r2SCAN predicts that a Si DB backed by three N atoms near the interface of Si3N4 with the polar faces of GaN (5.1 Å into the amorphous Si3N4 from interface 2, the N face, (000-1), of GaN against Si3N4, total charge 0, reaction: among the atoms of Si-H + NH3, a step that breaks Si-H, Si-H and N-H and forms Si-H, Si-H and H-N) (remark: one path at one site in one model; a more direct path may be much lower; not checked against measurements) has a transition-state energy relative to the isolated neutral passivated site and gas-phase NH3 of 2.41 eV.
r2SCAN gives a Si dangling bond back-bonded to three C atoms near the interface of SiO2 on the polar (0001) and (000-1) faces of 4H-SiC (0.8 Å into the 4H-SiC from interface 1, the Si face, (0001), of 4H-SiC against SiO2, total charge 0, reaction: Si-H + NH3 → Si-NH2 + H2) (remark: one path at one site in one model; the bonds that change differ from those named; a higher saddle may be missing; not checked against measurements) a transition-state energy relative to the isolated neutral passivated site and gas-phase NH3 of 2.11 eV.
RPBE predicts that a Si dangling bond (backed by three Si, a model of the Pb1 centre) near the interface of SiO2/Si(001) (0.6 Å into the Si from interface 2, total charge 0, reaction: Si-H + NH3 → Si-NH2 + H2) (remark: one path at one site in one model; an end point may not be fully relaxed; more than one step, with one saddle converged; not checked against measurements) has a transition-state energy relative to the isolated neutral passivated site and gas-phase NH3 of 2.40 eV.
HSE06 gives a Si dangling bond (backed by two Ge and one Si) near the interface of HfO2/SiO2 on Si0.75Ge0.25(001) strained to Si (0.6 Å into the Si0.75Ge0.25 from interface 4, the lower (001) face of Si0.75Ge0.25 against SiO2, total charge 0, reaction: Si-H + NH3 → Si-NH2 + H2) (remark: one path at one site in one model; the bonds that change differ from those named; an end point may not be fully relaxed; more than one step, with one saddle converged; not checked against measurements) a transition-state energy relative to the isolated neutral passivated site and gas-phase NH3 of 1.95 eV.